Calculated properties

Calculations on Ta4CoSi (space group I422) with r2SCAN meta-GGA yield a cell volume per atom of 15.7 Å3/atom.